DFT results

Q: What does hybrid DFT (HSE06) give for oxygen vacancy in amorphous In–Ga–Zn–O (In:Ga:Zn = 2:1:2) (161-atom sample no. 4, Fermi level at the conduction band minimum, against ½O2) (remark: a learned potential made the glass; not checked against measurements; corrected for the glass's own relaxation)?
A: The lowest formation energy plus long-range migration barrier (charge +2) is 3.11 eV.

Task: estimate the hybrid DFT (HSE06) result for low-density a-InGaZnO$_4$ containing one V_O, ρ = 4.75 g cm⁻³ (168-atom sample no. 6, Fermi level at the conduction band minimum, against ½O2) (remark: a learned potential made the glass; not checked against measurements).
Answer: lowest formation energy plus long-range migration barrier (charge +2) 4.55 eV

Q: What does hybrid DFT (HSE06) give for interstitial H in amorphous In-Zn-O with an In/Zn atomic ratio of 1/2 (156-atom sample no. 5, Fermi level at the conduction band minimum, against ½H2) (remark: a learned potential made the glass; the activation energy is too high, to judge by measurements)?
A: The lowest formation energy plus long-range migration barrier (charge +1) is 0.02 eV.

Q: What does HSE06 (relaxed in HSE06) give for interstitial H in amorphous In-Ga-O with an In/Ga atomic ratio of 1/2 (180-atom sample no. 4, Fermi level at the conduction band minimum, against ½H2) (remark: a learned potential made the glass; the activation energy is too high, to judge by measurements)?
A: The lowest formation energy plus long-range migration barrier (charge +1) is 0.54 eV.

Task: estimate the hybrid DFT (HSE06) result for vacant O site in amorphous In–Ga oxide (In:Ga = 2:1) (180-atom sample no. 4, Fermi level at the conduction band minimum, against ½O2) (remark: a learned potential made the glass; not checked against measurements).
Answer: lowest formation energy plus long-range migration barrier (charge +2) 2.97 eV

Q: What does hybrid DFT (HSE06) give for oxygen vacancy in amorphous In–Ga–Zn–O (In:Ga:Zn = 10:1:1) (177-atom sample no. 6, Fermi level at the conduction band minimum, against ½O2) (remark: a learned potential made the glass; not checked against measurements; corrected for the glass's own relaxation)?
A: The lowest formation energy plus long-range migration barrier (charge +2) is 2.04 eV.

Q: What does DFT (r2SCAN) give for vacant O site in amorphous In–Ga oxide (In:Ga = 1:1) (180-atom sample no. 7, Fermi level at the conduction band minimum, against ½O2) (remark: a learned potential made the glass; not checked against measurements; corrected for the glass's own relaxation)?
A: The lowest formation energy plus long-range migration barrier (charge +2) is 3.13 eV.

Task: estimate the HSE06 (relaxed in HSE06) result for H_i in a-In-Ga-Zn-O (In:Ga:Zn = 2:1:3) (162-atom sample no. 6, Fermi level at the conduction band minimum, against ½H2) (remark: a learned potential made the glass; the activation energy is too high, to judge by measurements).
Answer: lowest formation energy plus long-range migration barrier (charge +1) 0.12 eV

Q: What does hybrid DFT (HSE06) give for H_i in a-In-Ga-Zn-O (In:Ga:Zn = 2:3:1) (174-atom sample no. 4, Fermi level at the conduction band minimum, against ½H2) (remark: a learned potential made the glass; the activation energy is too high, to judge by measurements)?
A: The lowest formation energy plus long-range migration barrier (charge +1) is 0.28 eV.

Q: What does hybrid DFT (HSE06) give for interstitial H in amorphous In2O3 (mean over samples, Fermi level at the conduction band minimum, against ½H2) (remark: a learned potential made the glass; the activation energy is too high, to judge by measurements)?
A: The lowest formation energy plus long-range migration barrier (charge +1) is -0.33 eV.

Task: estimate the HSE06 (relaxed in HSE06) result for oxygen vacancy in amorphous In–Ga–Zn–O (In:Ga:Zn = 1:3:6) (154-atom sample no. 3, Fermi level at the conduction band minimum, against ½O2) (remark: a learned potential made the glass; not checked against measurements).
Answer: lowest formation energy plus long-range migration barrier (charge +2) 4.56 eV

Task: estimate the hybrid DFT (HSE06) result for H_i in a-In-Ga-Zn-O (In:Ga:Zn = 1:2:1) (171-atom sample no. 1, Fermi level at the conduction band minimum, against ½H2) (remark: a learned potential made the glass; the activation energy is too high, to judge by measurements).
Answer: lowest formation energy plus long-range migration barrier (charge +1) 0.53 eV